Calculated properties

Compound & Symmetry & Case & Method & Remark & Result \\
\hline
Hf$_{2}$VS$_{4}$Te$_{2}$ & - & nanosheet & HSE06 hybrid DFT & - & largest local spin magnetic moment μ$_{spin}$ 1.754 μB \\
triclinic MnAsSe$_{4}$ & P-1, no. 2 & - & HSE06 hybrid DFT & - & largest local spin magnetic moment μ$_{spin}$ 3.573 μB \\
monoclinic NaLaCoWO$_{6}$ & P2$_{1}$/m, no. 11 & - & r2SCAN meta-GGA & - & largest local spin magnetic moment μ$_{spin}$ 2.632 μB \\
monoclinic Rb$_{2}$NaMnO$_{4}$ & P2$_{1}$/m, no. 11 & (010)-oriented surface, 11.9 Å film & HSE06 hybrid DFT & - & largest local spin magnetic moment μ$_{spin}$ 1.637 μB \\
orthorhombic Cs$_{2}$CoSiO$_{4}$ & Cmc2$_{1}$, no. 36 & - & MGGAC & - & largest local spin magnetic moment μ$_{spin}$ 2.674 μB \\
BaMgSiS4 & P21/m & Sb substituting for Mg, 1 in 4 & HSE06 hybrid DFT & doubtful & largest local spin magnetic moment μ$_{spin}$ 0.361 μB \\
rhombohedral CaPuO$_{4}$ & R-3m, no. 166 & - & PBEsol+U+SOC & - & largest local spin magnetic moment μ$_{spin}$ 2.304 μB; largest orbital moment magnitude on any atom 1.265 μB \\
monoclinic Mn$_{2}$SCl$_{2}$ & C2/m, no. 12 & - & r2SCAN meta-GGA & - & largest local spin magnetic moment μ$_{spin}$ 4.464 μB \\
rhombohedral LiNi$_{2}$IO$_{6}$ & R3, no. 146 & - & r2SCAN meta-GGA & - & largest local spin magnetic moment μ$_{spin}$ 1.649 μB \\
zircon-type hafnium silicate & - & rhenium on the hafnium site, 1 in 8 & GGA-PBEsol & doubtful & largest local spin magnetic moment μ$_{spin}$ 0.562 μB \\
monoclinic Cd$_{3}$In$_{2}$GeO$_{8}$ & Cm, no. 8 & neutral cadmium-on-indium antisite (6-fold site), 28-atom cell & GGA-PBEsol & - & largest local spin magnetic moment μ$_{spin}$ 0.143 μB \\
monoclinic CsMoO$_{3}$ & P2$_{1}$/m, no. 11 & - & GGA-PBEsol & - & largest local spin magnetic moment μ$_{spin}$ 0.859 μB \\
Ga3Al3P4As2 & Cm & neutral Al vacancy (next to 4 P), 36-atom cell & optB88-vdW & - & largest local spin magnetic moment μ$_{spin}$ 0.211 μB \\
tetragonal MgMnTe$_{2}$ & P-4m2, no. 115 & - & WC & not the ground state & largest local spin magnetic moment μ$_{spin}$ 4.214 μB \\
orthorhombic CoAg$_{2}$Cu & Pmm2, no. 25 & manganese on the copper site, 25% Mn & r2SCAN+rVV10 & - & largest local spin magnetic moment μ$_{spin}$ 4.120 μB \\
rhombohedral MnPtF$_{6}$ & R-3, no. 148 & - & r2SCAN+rVV10 & not the ground state & largest local spin magnetic moment μ$_{spin}$ 4.265 μB \\
tetragonal NaBe$_{4}$As$_{3}$ & P4/mmm, no. 123 & neutral hydrogen in an interstitial position, 64-atom cell & r2SCAN+D3(BJ) & doubtful: differences from other cells or methods may come from unequal k-meshes, smearings or other settings & largest local spin magnetic moment μ$_{spin}$ 0.288 μB \\
CuC4N2H4Cl2 & C2/m & - & BEEF-vdW & - & largest local spin magnetic moment μ$_{spin}$ 0.524 μB \\
tetragonal SrFeB & P4/nmm, no. 129 & (100)-oriented surface, 3.7 Å film & HSEsol & doubtful & largest local spin magnetic moment μ$_{spin}$ 2.159 μB \\
orthorhombic H$_{2}$MnOCl$_{2}$ & Pnma, no. 62 & (100)-oriented surface, 13.3 Å film & N12 & - & largest local spin magnetic moment μ$_{spin}$ 4.440 μB \\
KLi2NiO2 & I4/mmm & - & HSE06 hybrid DFT & - & largest local spin magnetic moment μ$_{spin}$ 0.913 μB \\
triclinic HMnCl$_{3}$ & P-1, no. 2 & nanosheet, 2 layers & SOGGA & not the ground state & largest local spin magnetic moment μ$_{spin}$ 4.438 μB \\
rhombohedral RbNdS$_{2}$ & R-3m, no. 166 & - & EV93 & - & largest local spin magnetic moment μ$_{spin}$ 2.921 μB \\
BaTiNiAs$_{2}$ & - & film, in (100) orientation,, about 12 Å thick & r2SCAN meta-GGA & - & largest local spin magnetic moment μ$_{spin}$ 0.624 μB \\
rhombohedral NdTlS$_{2}$ & R-3m, no. 166 & - & TM & - & largest local spin magnetic moment μ$_{spin}$ 2.826 μB \\
tetragonal La$_{2}$Fe$_{2}$O$_{3}$S$_{2}$ & I4/mmm, no. 139 & (100)-oriented surface, 5.9 Å film & HSE06 hybrid DFT & - & largest local spin magnetic moment μ$_{spin}$ 3.363 μB \\
Ga8Se5S3 & P3m1 & Sn substituting for Ga (site 2 of 8), 1 in 24 & Hartree-Fock & - & largest local spin magnetic moment μ$_{spin}$ 0.193 μB \\
cubic CmO$_{2}$ & Fm-3m, no. 225 & (311)-oriented surface, 9.7 Å film & r2SCAN meta-GGA & - & largest local spin magnetic moment μ$_{spin}$ 6.034 μB \\
Na4UO5 & I4/m & neutral O vacancy (5-fold site), 40-atom cell & GGA-PBEsol & doubtful & largest local spin magnetic moment μ$_{spin}$ 0.672 μB \\
CaWO4 & I41/a & Zr substituting for Ca, 12.5% Zr & r2SCAN meta-GGA & doubtful & largest local spin magnetic moment μ$_{spin}$ 0.391 μB \\
rock-salt tin selenide & Fm-3m, no. 225 & hafnium on the tin site, 3.7% Hf & r2SCAN meta-GGA & - & largest local spin magnetic moment μ$_{spin}$ 0.003 μB \\
Ag2MnCr2S6 & C2/m & (010) surface, 10.2 Å film & r2SCAN meta-GGA & - & largest local spin magnetic moment μ$_{spin}$ 3.299 μB \\